| formula | case | functional | remark | isotropic ¹¹⁵In hyperfine coupling [MHz] | principal ¹¹⁵In hyperfine value (smallest in size) [MHz] | principal ¹¹⁵In hyperfine value (middle in size) [MHz] | principal ¹¹⁵In hyperfine value (largest in size) [MHz] |
|---|---|---|---|---|---|---|---|
| am-InGaZnO4 | In atom (neighbours O at 2.07, 2.12, 2.19, 2.23 and 2.35 Å; H at 1.91 Å; nearest metal Zn at 2.96 Å; 1.91 Å from the defect) at interstitial H (charge 0; as H on metal; nearest metals Zn at 1.7 Å, In at 1.9 Å, Ga at 2.8 Å, Zn at 2.8 Å and In at 2.9 Å) | LAK on r2SCAN geometries | a learned potential made the glass; the structure isn't a minimum in HSE06; the isotropic part lacks core polarization; this form is never the stable one in HSE06 | -62.0 | -21.0 | -78.0 | -86.0 |